Simulation summary

When B1 MgO ((001) film, +2% epitaxial strain, I4/mmm structure, pseudocubic cell with a ≤ b) is calculated with DFT (PBEsol) (remark: not checked against measurements), the lattice constant a is 4.295 Å, the unit cell parameter b is 4.295 Å, the c lattice parameter is 4.162 Å and the volume per f.u. is 19.19 Å^3.

We ran r2SCAN meta-GGA on layered hexagonal GaN doped with 25 cat% Sc, held flat (epitaxially strained to the (0001) plane of the wurtzite phase at -3% biaxial strain, single Ga36Sc12N48 SQS) (remark: not checked against measurements) and found that its a is 3.175 Å and its c-axis lattice constant is 5.615 Å.

We ran r2SCAN meta-GGA on wurtzite GaN doped with 16.7% Lu on the cation sites ((0001) film, equibiaxial strain -3%, one SQS realization, cell contents Ga40Lu8N48) (remark: not checked against measurements) and found that its a is 3.174 Å and its c-axis lattice constant is 5.360 Å.

We ran DFT (PBEsol) on wurtzite Al0.67Sc0.33N doped with 25% Ga on the cation sites (fully relaxed Al20Sc16Ga12N48 supercell, one special quasi-random structure) and found that its a is 3.276 Å and its c-axis lattice constant is 5.072 Å.